Calculated properties

At the r²SCAN level, Cu6LaCa2 [P6/mmm, #191] shows a free-carrier plasma energy without interband screening of 4.70 eV, a smallest principal Drude plasma energy ħω_p of 4.03 eV, a lowest plasmon energy ħω_pl of 9.03 eV, a −ε_1/ε_2 at 633 nm of 0.98, an α_s (opaque sample) of 34 % and a luminous transmittance of a 10 nm thick film of 40 %.
At the r²SCAN level, Ca2MgNi4As3 [P-4m2] shows a free-carrier plasma energy without interband screening of 3.85 eV, a lowest plasmon energy ħω_pl of 15.70 eV, a −ε_1/ε_2 at 633 nm of 0.31, an α_s (opaque sample) of 45 %, a luminous transmittance of a 10 nm thick film of 41 % and a spectral extent of optical hyperbolicity of 0.00 eV.
According to r²SCAN, C14 Be2V has a free-carrier plasma energy without interband screening of 2.88 eV, a smallest principal Drude plasma energy ħω_p of 2.81 eV, a lowest plasmon energy ħω_pl of 20.54 eV, a −ε_1/ε_2 at 633 nm of 0.09, an α_s (opaque sample) of 39 % and a luminous transmittance of a 10 nm thick film of 18 %.
At the r²SCAN level, AgRhMg2 [P4/mmm, #123] shows a free-carrier plasma energy without interband screening of 6.08 eV, a smallest principal Drude plasma energy ħω_p of 5.51 eV, a −ε_1/ε_2 at 633 nm of 1.2, an α_s (opaque sample) of 30 %, a luminous transmittance of a 10 nm thick film of 38 % and an interband ε_2 averaged over 800–2500 nm of 32.
At the r²SCAN level, Zn17Sc2 [R-3m, #166] shows a free-carrier plasma energy without interband screening of 4.24 eV, a lowest plasmon energy ħω_pl of 12.67 eV, an α_s (opaque sample) of 36 %, a luminous transmittance of a 10 nm thick film of 15 %, a spectral extent of optical hyperbolicity of 0.00 eV and an interband ε_2 averaged over 800–2500 nm of 50.
At the r2SCAN+rVV10 level, La6PTe3S2 [C2/m, #12] shows a free-carrier plasma energy without interband screening of 2.58 eV, a smallest principal Drude plasma energy ħω_p of 1.76 eV, a lowest plasmon energy ħω_pl of 1.88 eV, a width Δ(ħω) of the transparency band above the plasmon of 0.00 eV, an α_s (opaque sample) of 55 % and a luminous transmittance of a 10 nm thick film of 75 %.
At the r²SCAN level, Zn2RuY3 [Cmmm, #65] shows a free-carrier plasma energy without interband screening of 3.51 eV, a smallest principal Drude plasma energy ħω_p of 3.23 eV, a lowest plasmon energy ħω_pl of 12.84 eV, an α_s (opaque sample) of 44 %, a luminous transmittance of a 10 nm thick film of 32 % and a spectral extent of optical hyperbolicity of 0.00 eV.
According to r2SCAN+rVV10, Sn4SbSeS2 [P2/m] has a free-carrier plasma energy without interband screening of 4.24 eV, a smallest principal Drude plasma energy ħω_p of 3.91 eV, a lowest plasmon energy ħω_pl of 15.79 eV, a −ε_1/ε_2 at 633 nm of 0.01, an α_s (opaque sample) of 40 % and a luminous transmittance of a 10 nm thick film of 12 %.
According to r²SCAN, Y3Pd3Ag2 [P63/mcm] has a free-carrier plasma energy without interband screening of 3.47 eV, a smallest principal Drude plasma energy ħω_p of 3.05 eV, a lowest plasmon energy ħω_pl of 9.30 eV, a −ε_1/ε_2 at 633 nm of 0.77, an α_s (opaque sample) of 38 % and a luminous transmittance of a 10 nm thick film of 45 %.
At the r²SCAN level, AlGa4Pt3Sr2 [P-4m2, #115] shows a free-carrier plasma energy without interband screening of 4.88 eV, a smallest principal Drude plasma energy ħω_p of 2.86 eV, a lowest plasmon energy ħω_pl of 13.40 eV, a −ε_1/ε_2 at 633 nm of 0.66, an α_s (opaque sample) of 34 % and a luminous transmittance of a 10 nm thick film of 33 %.
At the r²SCAN level, In2PdSc [Cmcm, #63] shows a free-carrier plasma energy without interband screening of 3.76 eV, a smallest principal Drude plasma energy ħω_p of 3.09 eV, a lowest plasmon energy ħω_pl of 12.19 eV, a −ε_1/ε_2 at 633 nm of 0.05, an α_s (opaque sample) of 43 % and a luminous transmittance of a 10 nm thick film of 27 %.
According to r²SCAN, CeRh2Si2 [I4/mmm] has a free-carrier plasma energy without interband screening of 2.30 eV, a smallest principal Drude plasma energy ħω_p of 2.17 eV, a lowest plasmon energy ħω_pl of 15.28 eV, a −ε_1/ε_2 at 633 nm of 0.16, an α_s (opaque sample) of 43 % and a luminous transmittance of a 10 nm thick film of 30 %.
At the r²SCAN level, Sc3Zn3C [Fd-3m] shows a free-carrier plasma energy without interband screening of 1.77 eV, a lowest plasmon energy ħω_pl of 14.05 eV, a −ε_1/ε_2 at 633 nm of 0.19, an α_s (opaque sample) of 47 %, a luminous transmittance of a 10 nm thick film of 31 % and an interband ε_2 averaged over 800–2500 nm of 33.
According to r2SCAN+rVV10, AgEuFr2Br6 [Fm-3m, #225] has a free-carrier plasma energy without interband screening of 0.99 eV, a lowest plasmon energy ħω_pl of 0.96 eV, a width Δ(ħω) of the transparency band above the plasmon of 0.00 eV, an α_s (opaque sample) of 90 %, a luminous transmittance of a 10 nm thick film of 97 % and an interband ε_2 averaged over 800–2500 nm of 2.0.
At the r²SCAN level, Hf2ZrSe [Cmcm] shows a free-carrier plasma energy without interband screening of 2.95 eV, a smallest principal Drude plasma energy ħω_p of 2.56 eV, a lowest plasmon energy ħω_pl of 18.96 eV, an α_s (opaque sample) of 43 %, a luminous transmittance of a 10 nm thick film of 21 % and a spectral extent of optical hyperbolicity of 0.00 eV.
According to r2SCAN+rVV10, NbIr2Te6 [C2/m] has a free-carrier plasma energy without interband screening of 2.84 eV, a smallest principal Drude plasma energy ħω_p of 2.09 eV, a lowest plasmon energy ħω_pl of 19.15 eV, an α_s (opaque sample) of 52 %, a luminous transmittance of a 10 nm thick film of 30 % and a spectral extent of optical hyperbolicity of 0.00 eV.